Simulation summary

BaF₂ (barium fluoride) (P6₃/mmc); r²SCAN+D3(BJ); effective mass of electrons 0.60 mₑ